According to DFT-HSE06, Bi_Pd in L12 SnPd₃ [Pm3̄m, #221] (site fraction 1/24) has a calculated HOMO-LUMO gap of 0.000 eV.
According to DFT (LDA), As_Te (site 6 of 7) in monoclinic W₄STe₇ [Pm, #6] (site fraction 1/14) has a calculated HOMO-LUMO gap of 0.000 eV.
At the DFT-r2SCAN level, a neutral Hg vacancy (site 4 of 4) in Mg2CdHg4Te7 [R3m] (42-atom cell) shows a calculated HOMO-LUMO gap of 0.000 eV.
At the DFT-PBEsol level, Fᵢ⁰ in rhombohedral GaIn₄N₅ [R3m, #160] (30-site supercell) shows a calculated HOMO-LUMO gap of 0.000 eV.
According to DFT-PBEsol, Ga_Cd (site 3 of 4) in triclinic Zn₂Cd₄SeTe₅ [P1, #1] (site fraction 1/8) (remark: doubtful: the moment doesn't fit the electron count, so bands are partly filled on this k-mesh) has a calculated HOMO-LUMO gap of 0.000 eV.
According to DFT-r2SCAN, C substituting for N (site 2 of 2) in Ga4N3P [I-42m] (8.33% C) has a calculated HOMO-LUMO gap of 0.000 eV.
At the DFT-HSE06 level, Sb_P⁰ (site 2 of 7) in rhombohedral In₈P₇Sb [R3m, #160] (48-site supercell) shows a calculated HOMO-LUMO gap of 0.112 eV.
According to SOGGA, Hf_In (site 1 of 4) in monoclinic GaIn₂As₂Sb [Pm, #6] (doped with 25% hafnium) has a calculated HOMO-LUMO gap of 0.000 eV.
According to DFT-HSE06, Si_Al (site 2 of 3) in monoclinic Al₃Ga₃In₂P₈ [Pm, #6] (site fraction 1/6) has a calculated HOMO-LUMO gap of 0.000 eV.
At the DFT-HSE06 level, Ni_Ga in rhombohedral gallium(II) sulfide [R3̄m, #166] (site fraction 1/14) shows a calculated HOMO-LUMO gap of 0.955 eV, a total magnetization of the cell of 1 Bohr magnetons and a largest single-site spin moment (m_max) of 1.018 Bohr magnetons.
At the DFT (LDA) level, Br_S (site 5 of 5) in trigonal Zn₄Cd₄S₅Te₃ [P3m1, #156] (site fraction 1/15) shows a calculated HOMO-LUMO gap of 0.000 eV.
At the RS-DDH level, triclinic Sb₂VO₅ [P1̄, #2] shows a calculated HOMO-LUMO gap of 3.086 eV and a largest single-site spin moment (m_max) of 1.000 Bohr magnetons.